Simulation summary

gaseous AlMe2(NEtMe), name: (ethylmethylamido)dimethylaluminium | binary-encounter-Bethe (BEB) theory on Hartree-Fock orbitals with an ωB97M-V threshold (remark: this method missed its lab check) | maximum total electron ionization cross section σ_max: 19.4 Å²
hydroxylated wurtzite ZnO(0001), with 5.6 bridging OH per nm², C atom (in C6H15InN; bonded to 2 H and 2 C) of the adsorbed product of the step O-H* + InMe2(dmp) → O-InMe(dmp)* + CH4 (dmp = 3-dimethylaminopropyl), coverage 0.92 per nm² | HSE06 ΔSCF on r2SCAN+rVV10 geometries (remark: its lab check passed, but had no case like this; the slab has an unscreened polarization field; the slab's own field lowers the top's lines by roughly 0.2 eV against the substrate's; the product may have lower forms) | C 1s BE (vs. E_vac of the adsorbate-free surface, one-point calibration to experiment): 288.40 eV